Calculations on Cs2HgPu3O12 [C2/m, #12] with r2SCAN yield a hole effective mass m_h* at 18° from the (001) normal of 2.4 m0, an effective hole mass along a direction 18° from the a axis of 7.5 m0 and a hole effective mass along [010] of 7.6 m0.